When antimony (Sb) in Fm-3m is calculated with PBE, the density of states at the Fermi energy is 0.722 states/eV per atom and the Fermi velocity averaged over the Fermi surface is 13.43 10⁵ m/s.
When AgCuCl2 in P3m1 is calculated with PBE0+D3(BJ)-ATM, the calculated energy band gap is 2.81 eV.
When Ag2ClI in P3m1 is calculated with PBEsol, the frequency of the lowest Γ-point optical mode (negative values denote imaginary frequencies) is 17.09 1/cm.
We ran HSE06@PBE on Sn3PtS8 in R-3m (-0.8% biaxial strain in the (0001) plane) (remark: doubtful: the step to a band edge, which was taken from another method's bands, may not hold here) and found that its calculated energy band gap is 1.78 eV.
We ran PBE on LaLuO2S in P3m1 (-1.5% biaxial strain in the (0001) plane) (remark: doubtful) and found that its unit cell dimension c is 8.219 angstrom and its minimum first-shell distance around O is 1.975 angstrom.
As measured, CoSi (P213) has a formation enthalpy of -100 kJ/mol (298 K). We ran PBE on cobalt monosilicide (CoSi) in F-43m and found that its ΔHf is 0.37 eV/atom.
We ran PET-OMAD-S (machine-learned potential) on PbCd2ZnSe4 in P3m1 (at 6 GPa) and found that its cell volume per atom is 25.8 Å3/atom.
When inverse Heusler Ti2CoSi is calculated with PBE, the density ρ is 5.563 g/cm3, the mean nearest-neighbour distance is 2.607 angstrom, the cell parameter a is 6.020 angstrom and the ⟨d⟩ from the Ti site to its 8 NNs is 2.607 angstrom.
When strontium bromide iodide (SrIBr) in P4/nmm is calculated with PBE+D3, the cell volume per atom is 38.5 Å3/atom.
Experiment gives CuBr2(Cu(OH)2)3 (phase not stated) a formation enthalpy of -378.1 kcal/mol (single crystal, 298 K). We ran LDA on H3Cu2O3Br in R-3m (remark: doubtful: it includes the strain energy of another functional's geometry) and found that its ΔHf is -0.93 eV/atom.
When SnTiS2Se2 in P3m1 (-0.5% biaxial strain in the (0001) plane) is calculated with rVV10, the cell volume per atom is 23.2 Å3/atom.
We ran MACE-MPA-0 (machine-learned potential) on a sheet of MoTe2 (remark: without LO-TO splitting) and found that its ω_max(Γ) is 269 1/cm.
We ran PET-OMAD-S (machine-learned potential) on In3AlP2As2 in Pmm2 and found that its ΔHf is -0.26 eV/atom.
When 6H-zinc sulfide in P6_3mc (started as P63mc (form 2)) is calculated with PET-OMat-S (machine-learned potential), the total energy with respect to the P63mc structure (form 1) is -0.35 meV atom⁻¹.
We ran AM05 on ditungsten boride (W2B) in Pbcn and found that its mean density of states in a window of roughly ±0.4 eV centred on EF is 0.402 states/eV per atom.
We ran r2SCAN on Cr3FeO6 in Cmc2_1 and found that its largest local spin magnetic moment μ_spin is 3.980 Bohr magnetons.
We ran r2SCAN on Ge4HfSnO8 in P2/m and found that its density ρ is 5.884 g/cm3, its mean nearest-neighbour distance is 1.989 angstrom, its cell parameter a is 7.122 angstrom, its b lattice parameter is 3.122 angstrom, its unit cell dimension c is 9.083 angstrom and its β angle of the conventional unit cell is 90.03 °.
When In4GaAlN6 in P3m1 is calculated with GFN1-xTB (tight binding) (remark: without LO-TO splitting), the ω_max(Γ) is 511 1/cm.
We ran r2SCAN on Nb3WMo3 in R3m (+3% biaxial strain in the (0001) plane) and found that its mean density of states in a window of roughly ±0.2 eV centred on EF is 0.743 states/eV per atom, its energy relative to the unstrained structure is 30.03 meV atom⁻¹ and its average in-plane stress (σxx + σyy)/2 (tensile > 0) is 8.893 GPa.
When CuNbS3 in R3c is calculated with MACE-MPA-0+D3(BJ) (machine-learned potential), the frequency of the lowest Γ-point optical mode (negative values denote imaginary frequencies) is 19.49 1/cm.
When B2NAs in P-6m2 is calculated with rev-vdW-DF2 (remark: doubtful: two programs disagree under rev-vdW-DF2), the ΔHf is 0.64 eV/atom.
We ran PBE+D3(BJ) on IrPtS2Te2 in Cm (-0.75% biaxial strain in the (001) plane) and found that its maximum distance from Te to its first-shell neighbors is 2.637 angstrom and its out-of-plane strain ε⊥ for the (001) orientation is 0.708 %.
We ran PBE on Ni3Ag2Cu in P3m1 and found that its mean density of states in a window of roughly ±0.4 eV centred on EF is 1.046 states/eV per atom, its spin polarization ratio near the Fermi energy is -55.19 % and its largest local spin magnetic moment μ_spin is 0.714 Bohr magnetons.
When Mg3Cd3SeTe5 in P3m1 (+1.2% biaxial strain in the (10-10) plane) is calculated with PET-MAD-S 1.6 (machine-learned potential), the cell volume per atom is 33.7 Å3/atom.
We ran EAM (force field) on CoNiCu in I4mm (+1% biaxial strain in the (100) plane) and found that its energy relative to the unstrained structure is 2.140 meV atom⁻¹ and its average in-plane stress (σxx + σyy)/2 (tensile > 0) is 2.906 GPa.
When RuSi2 in Fm-3m is calculated with r2SCAN, the density of states at the Fermi energy is 0.776 states/eV per atom and the Fermi velocity averaged over the Fermi surface is 5.675 10⁵ m/s.
We ran PET-OMat-S (machine-learned potential) on τ-AlMn and found that its C44 is 119.1 GPa, its Voigt-Reuss-Hill Poisson ratio ν_VRH is 0.232, its longitudinal acoustic velocity (polycrystalline average) is 7.139 km s⁻¹, its isotropic aggregate VS is 4.217 km s⁻¹ and its Debye temperature derived from elastic moduli is 587.2 K.
When Na2OsBr6 in Fm-3m is calculated with MACE-MPA-0 (machine-learned potential), the frequency of the lowest Γ-point optical mode (negative values denote imaginary frequencies) is -72.90 1/cm.
We ran PBEsol on Zr2TiNiSi4 in Pm (-2% biaxial strain in the (010) plane) and found that its mean density of states in a window of roughly ±0.2 eV centred on EF is 0.532 states/eV per atom, its energy relative to the unstrained structure is 9.116 meV atom⁻¹ and its average in-plane stress (σxx + σyy)/2 (tensile > 0) is -4.497 GPa.
When Na3BaLuSe4 in P-43m (+0.5% uniaxial strain along [001]) is calculated with PBEsol, the CBM effective mass is 0.30 mₑ.
We ran PBEsol on Cs3Cu8Se6 in C2/m (+0.5% biaxial strain in the (001) plane) and found that its energy relative to the unstrained structure is 0.200 meV atom⁻¹ and its average in-plane stress (σxx + σyy)/2 (tensile > 0) is 0.450 GPa.
We ran PBE on Hf2TaNbC4 in C2/m (-1.5% biaxial strain in the (001) plane, other dimensions held) and found that its mean nearest-neighbour distance is 2.234 angstrom, its minimum first-shell distance around Ta is 2.218 angstrom and its maximum distance from Ta to its first-shell neighbors is 2.245 angstrom.